Computed values

crystal	symmetry	case	theory	result
cobalt aluminide	R3̄m	(101̄1)-oriented surface, 7.0 Å thick film	DFT (PBE)	mean nearest-neighbour (NN) spacing 2.422 Å; film thickness measured between the outermost atomic centers 6.364 Å; shortest nearest-neighbor distance 2.392 Å
NaBiF6	Fm-3m	(001) surface, 8.6 Å film	DFT (r2SCAN)	mean nearest-neighbour (NN) spacing 2.036 Å; film thickness measured between the outermost atomic centers 8.526 Å; shortest nearest-neighbor distance 1.980 Å
CoRhV₂Ge₂	Pmn2₁	(100)-oriented surface, 5.6 Å thick film	DFT (PBEsol)	mean nearest-neighbour (NN) spacing 2.353 Å; film thickness measured between the outermost atomic centers 4.937 Å; shortest nearest-neighbor distance 2.249 Å
TiSiC₂	R3m	(112̄0)-oriented surface, 6.4 Å thick film	DFT (PBE)	mean nearest-neighbour (NN) spacing 1.885 Å; film thickness measured between the outermost atomic centers 5.013 Å; shortest nearest-neighbor distance 1.816 Å
tetragonal gamma-lithium metaaluminate	-	(001)-oriented surface, 14.1 Å thick film	DFT (PBEsol)	mean nearest-neighbour (NN) spacing 1.779 Å; film thickness measured between the outermost atomic centers 12.74 Å; shortest nearest-neighbor distance 1.671 Å
Ge₂BiSbTe₅	Cm	(010)-oriented surface, 9.3 Å thick film	DFT (PBE)	mean nearest-neighbour (NN) spacing 2.819 Å; film thickness measured between the outermost atomic centers 6.452 Å; shortest nearest-neighbor distance 2.731 Å
cobalt disilicide	P3̄m1	(112̄0)-oriented surface, 4.2 Å thick film	DFT (PBE)	mean nearest-neighbour (NN) spacing 2.276 Å; film thickness measured between the outermost atomic centers 2.631 Å; shortest nearest-neighbor distance 2.256 Å
CrCoS₂Br₂	Pmm2	atomically thin sheet, 2-layer	rVV10	mean nearest-neighbour (NN) spacing 2.380 Å; height difference Δz between the highest and lowest atoms 13.49 Å; average layer spacing d_avg 7.903 Å
W2B	I4/mcm	(101) surface, 9.0 Å film	DFT (PBEsol)	mean nearest-neighbour (NN) spacing 2.313 Å; film thickness measured between the outermost atomic centers 7.400 Å; shortest nearest-neighbor distance 2.280 Å
hexagonal close-packed iridium	-	(101̄0)-oriented surface, 9.5 Å thick film	DFT (PBE)	mean nearest-neighbour (NN) spacing 2.678 Å; film thickness measured between the outermost atomic centers 7.628 Å; shortest nearest-neighbor distance 2.661 Å
B3 zinc(II) oxide	-	(110)-oriented surface, 4.9 Å thick film	DFT (PBE)	mean nearest-neighbour (NN) spacing 1.914 Å; film thickness measured between the outermost atomic centers 3.277 Å; shortest nearest-neighbor distance 1.876 Å
Sn₂Cu₂La	P4/nmm	(100)-oriented surface, 9.0 Å thick film	DFT (PBE)	mean nearest-neighbour (NN) spacing 2.731 Å; film thickness measured between the outermost atomic centers 7.527 Å; shortest nearest-neighbor distance 2.579 Å
MoP	P-6m2	(11-20) surface, 4.8 Å film	DFT (r2SCAN)	mean nearest-neighbour (NN) spacing 2.400 Å; film thickness measured between the outermost atomic centers 3.710 Å; shortest nearest-neighbor distance 2.342 Å
ordered NaCl₀.₆Br₀.₄	C2/m	(100)-oriented surface, 13.6 Å thick film	DFT (PBEsol)	mean nearest-neighbour (NN) spacing 2.775 Å; film thickness measured between the outermost atomic centers 13.02 Å; shortest nearest-neighbor distance 2.665 Å
Si₂CGe	P3m1	(112̄0)-oriented surface, 6.9 Å thick film	DFT (PBEsol)	mean nearest-neighbour (NN) spacing 2.039 Å; film thickness measured between the outermost atomic centers 6.843 Å; shortest nearest-neighbor distance 1.770 Å
CuCo	P6₃/mmc	(101̄0)-oriented surface, 4.3 Å thick film	DFT (PBEsol)	mean nearest-neighbour (NN) spacing 2.374 Å; film thickness measured between the outermost atomic centers 2.742 Å; shortest nearest-neighbor distance 2.291 Å